Calculated properties

| compound | space group | case | functional | density of states within about 0.4 eV of the Fermi level [states/eV per atom] |
|---|---|---|---|---|
| Al2Zr4CN | P-3m1 | V_N⁰, 32-atom simulation cell | PBE | 0.499 |